gas-phase reaction Fe(C6H6)(cod) → Fe(cod) + C6H6, cod: 1,5-cyclooctadiene | a collision-limit estimate on ωB97M(2)//PBE0-D3(BJ) (remark: not checked against measurements; far from the other functionals; a ground state's spin is unsure) | common logarithm of an upper bound on the high-pressure-limit rate constant in s⁻¹ at 200 °C: -26.8 | common logarithm of an upper bound on the high-pressure-limit rate constant in s⁻¹ at 300 °C: -18.6 | common logarithm of an upper bound on the high-pressure-limit rate constant in s⁻¹ at 400 °C: -12.8
the gas-phase reaction SeHI → SeH + I | a collision-limit estimate on r2SCAN-D4//PBE0-D3(BJ) (remark: not checked against measurements; spin-orbit coupling is treated only roughly) | common logarithm of an upper bound on the high-pressure-limit rate constant in s⁻¹ at 200 °C: -3.5 | common logarithm of an upper bound on the high-pressure-limit rate constant in s⁻¹ at 300 °C: -0.3 | common logarithm of an upper bound on the high-pressure-limit rate constant in s⁻¹ at 400 °C: 2.0
gas-phase reaction MnCp(CO)2(NCMe) → MnCp(CO)(NCMe) + CO, NCMe: acetonitrile | a collision-limit estimate on ωB97M(2)//PBE0-D3(BJ) (remark: not checked against measurements; far from the other functionals) | common logarithm of an upper bound on the high-pressure-limit rate constant in s⁻¹ at 200 °C: -9.7 | common logarithm of an upper bound on the high-pressure-limit rate constant in s⁻¹ at 300 °C: -4.6 | common logarithm of an upper bound on the high-pressure-limit rate constant in s⁻¹ at 400 °C: -1.1
gas-phase reaction GeH2F2 → GeH2F + F | a collision-limit estimate on CCSD(T)//PBE0-D3(BJ) (remark: not checked against measurements) | common logarithm of an upper bound on the high-pressure-limit rate constant in s⁻¹ at 200 °C: -42.3 | common logarithm of an upper bound on the high-pressure-limit rate constant in s⁻¹ at 300 °C: -31.8 | common logarithm of an upper bound on the high-pressure-limit rate constant in s⁻¹ at 400 °C: -24.5
the gas-phase reaction [Zr(SH)4]2 → 2 Zr(SH)4 | a collision-limit estimate on ωB97M(2)//PBE0-D3(BJ) (remark: not checked against measurements) | common logarithm of an upper bound on the high-pressure-limit rate constant in s⁻¹ at 200 °C: 4.1 | common logarithm of an upper bound on the high-pressure-limit rate constant in s⁻¹ at 300 °C: 6.9 | common logarithm of an upper bound on the high-pressure-limit rate constant in s⁻¹ at 400 °C: 8.9
gas-phase reaction InMe2(OtBu) → InMe(OtBu) + Me | a collision-limit estimate on ωB97M-V//PBE0-D3(BJ) (remark: not checked against measurements) | common logarithm of an upper bound on the high-pressure-limit rate constant in s⁻¹ at 200 °C: -10.9 | common logarithm of an upper bound on the high-pressure-limit rate constant in s⁻¹ at 300 °C: -5.9 | common logarithm of an upper bound on the high-pressure-limit rate constant in s⁻¹ at 400 °C: -2.3
gas-phase reaction ZnMe(NHMe) → ZnMe + NHMe | a collision-limit estimate on ωB97M-V//PBE0-D3(BJ) (remark: not checked against measurements) | common logarithm of an upper bound on the high-pressure-limit rate constant in s⁻¹ at 200 °C: -17.3 | common logarithm of an upper bound on the high-pressure-limit rate constant in s⁻¹ at 300 °C: -11.2 | common logarithm of an upper bound on the high-pressure-limit rate constant in s⁻¹ at 400 °C: -6.9
gas-phase reaction ZnF2 → ZnF + F | a collision-limit estimate on r2SCAN-D4//PBE0-D3(BJ) (remark: not checked against measurements) | common logarithm of an upper bound on the high-pressure-limit rate constant in s⁻¹ at 200 °C: -37.3 | common logarithm of an upper bound on the high-pressure-limit rate constant in s⁻¹ at 300 °C: -27.8 | common logarithm of an upper bound on the high-pressure-limit rate constant in s⁻¹ at 400 °C: -21.2
gas-phase reaction V(tBu)Cl3 → VCl3 + tBu | a collision-limit estimate on ωB97M(2)//PBE0-D3(BJ) (remark: not checked against measurements) | common logarithm of an upper bound on the high-pressure-limit rate constant in s⁻¹ at 200 °C: -0.6 | common logarithm of an upper bound on the high-pressure-limit rate constant in s⁻¹ at 300 °C: 2.9 | common logarithm of an upper bound on the high-pressure-limit rate constant in s⁻¹ at 400 °C: 5.4
gas-phase reaction GaEt3(PH3) → GaEt3 + PH3 | a collision-limit estimate on PBE0-D3(BJ) (remark: not checked against measurements) | common logarithm of an upper bound on the high-pressure-limit rate constant in s⁻¹ at 200 °C: 12.8
the gas-phase reaction SiF3(OiPr) → SiF3 + OiPr | a collision-limit estimate on r2SCAN-D4//PBE0-D3(BJ) (remark: not checked against measurements) | common logarithm of an upper bound on the high-pressure-limit rate constant in s⁻¹ at 200 °C: -35.9 | common logarithm of an upper bound on the high-pressure-limit rate constant in s⁻¹ at 300 °C: -26.3 | common logarithm of an upper bound on the high-pressure-limit rate constant in s⁻¹ at 400 °C: -19.5
the gas-phase reaction Si(tBu)4 → Si(tBu)3 + tBu | a collision-limit estimate on r2SCAN-D4//PBE0-D3(BJ) (remark: not checked against measurements) | common logarithm of an upper bound on the high-pressure-limit rate constant in s⁻¹ at 200 °C: -4.1 | common logarithm of an upper bound on the high-pressure-limit rate constant in s⁻¹ at 300 °C: 0.5 | common logarithm of an upper bound on the high-pressure-limit rate constant in s⁻¹ at 400 °C: 3.7